Calculated properties

r2SCAN+rVV10 gives Bi2GeS4 [Pnma, #62] a S 3p orbital occupancy per atom of 4.6 and a normalized first moment of the occupied S 3p projected density of states about the VBM of -2.54 eV. r2SCAN+U predicts that Ca2FeTaO6 [P21/c] has a Fe 3d orbital occupancy per atom of 5.6, a normalized first moment of the occupied Fe 3d projected density of states about the VBM of -5.53 eV, a Ta 5d orbital occupancy per atom of 2.4, a normalized first moment of the occupied Ta 5d projected density of states about the VBM of -3.71 eV, an O 2p orbital occupancy per atom of 5.1 and a normalized first moment of the occupied O 2p projected density of states about the VBM of -2.24 eV. r²SCAN predicts that oxyapatite (Ca10O25P6) has a P 3p orbital occupancy per atom of 1.0, a normalized first moment of the occupied P 3p projected density of states about the VBM of -6.11 eV, an O 2p orbital occupancy per atom of 5.2 and a normalized first moment of the occupied O 2p projected density of states about the VBM of -3.71 eV. r2SCAN+rVV10 predicts that C6H5O3N [P2_1/m, #11] has a C 2p orbital occupancy per atom of 2.7, a normalized first moment of the occupied C 2p projected density of states about the VBM of -5.30 eV, a H 1s orbital occupancy per atom of 0.6, a normalized first moment of the occupied H 1s projected density of states about the VBM of -6.26 eV, an O 2p orbital occupancy per atom of 4.6 and a normalized first moment of the occupied O 2p projected density of states about the VBM of -3.49 eV. r2SCAN+rVV10 gives PtSe2TeY4 [P2/m, #10] a Te 5p orbital occupancy per atom of 4.5, a mean energy of the filled tellurium 5p states measured from the Fermi level of -4.25 eV, a Se 4p orbital occupancy per atom of 4.7 and a mean energy of the filled selenium 4p states measured from the Fermi level of -4.58 eV. r2SCAN+U gives Pb2MnWO6 (lead manganese tungstate) [Fm-3m, #225] a W 5d orbital occupancy per atom of 3.0, a normalized first moment of the occupied W 5d projected density of states about the VBM of -5.68 eV, an O 2p orbital occupancy per atom of 5.0 and a normalized first moment of the occupied O 2p projected density of states about the VBM of -3.72 eV. r²SCAN predicts that BiILi2O6 [R-3, #148] has an O 2p orbital occupancy per atom of 5.1 and a normalized first moment of the occupied O 2p projected density of states about the VBM of -2.66 eV. r²SCAN gives Cu2InSc [P6_3/mmc, #194] a Sc 3d orbital occupancy per atom of 2.0, a mean energy of the filled scandium 3d states measured from the Fermi level of -2.30 eV, a Cu 3d orbital occupancy per atom of 9.7, a mean energy of the filled copper 3d states measured from the Fermi level of -3.70 eV, an In 5s orbital occupancy per atom of 1.2 and a mean energy of the filled indium 5s states measured from the Fermi level of -6.61 eV. r²SCAN predicts that Ag3Ca2 [Cmce, #64] has an Ag 4d orbital occupancy per atom of 9.9 and a mean energy of the filled silver 4d states measured from the Fermi level of -5.04 eV. r²SCAN gives FeMn3Te6 [R3, #146] a Mn 3d orbital occupancy per atom of 5.5, a mean energy of the filled manganese 3d states measured from the Fermi level of -3.45 eV, a Fe 3d orbital occupancy per atom of 6.4, a mean energy of the filled iron 3d states measured from the Fermi level of -3.81 eV, a Te 5s orbital occupancy per atom of 1.9 and a mean energy of the filled tellurium 5s states measured from the Fermi level of -11.28 eV. r²SCAN predicts that Fe2GaTi [P4/mmm, #123] has a Fe 3d orbital occupancy per atom of 6.8, a mean energy of the filled iron 3d states measured from the Fermi level of -2.37 eV, a Ti 3d orbital occupancy per atom of 3.0, a mean energy of the filled titanium 3d states measured from the Fermi level of -1.95 eV, a Ga 4s orbital occupancy per atom of 1.2 and a mean energy of the filled gallium 4s states measured from the Fermi level of -7.38 eV. r²SCAN predicts that La2RhZn3Ge4 [P-4m2] has a La 5d orbital occupancy per atom of 2.3, a mean energy of the filled lanthanum 5d states measured from the Fermi level of -2.76 eV, a La 4f orbital occupancy per atom of 0.2, a mean energy of the filled lanthanum 4f states measured from the Fermi level of -1.73 eV, a Rh 4d orbital occupancy per atom of 8.5 and a mean energy of the filled rhodium 4d states measured from the Fermi level of -2.28 eV.